DFT results

Formula	Space group	Case	Method	DOS within ~0.4 eV of E$_F$ [states/eV per atom]
Sr3TaAl2O9	P-3m1	Ge substituting for Al, 1 in 6	HSE06	0.258
orthorhombic Hf$_6$MnZn$_5$	Immm	-	HSE06	0.331
Ta2Pt9Ag	P4/mmm	-	SCAN+rVV10	0.418
rhombohedral Sn$_5$Si$_2$Ge$_7$	R3m	-	r2SCAN	0.070
rhombohedral Hf$_5$NbN$_6$	R32	neutral Nb-on-Hf antisite (site 2 of 2), 48-atom cell	r2SCAN	0.287
monoclinic ordered MoP$_{1.5}$As$_{0.5}$	Cm	neutral vacant As site, 36-atom cell	PBEsol	0.335
orthorhombic TaWMo$_2$Se$_8$	Imm2	-	rev-vdW-DF2	0.278
trigonal Au$_3$In$_3$BiSb$_2$	P3m1	Hg at the Au position (next to 4 In and 4 Sb), 1 in 12	optB88-vdW	0.413
tetragonal Y$_2$ScAs$_2$	P4/mbm	-	r²SCAN+SOC	0.682
BaAlP2O8	P-3m1	Te substituting for P, 25% Te	AM05	0.392
tetragonal ZrRhAl$_2$	P4/mmm	neutral native Zr interstitial, 32-atom cell	MS0	0.495
hexagonal BaSi$_2$	P6/mmm	Au at the Si position, 12.5% Au	r²SCAN+rVV10	0.390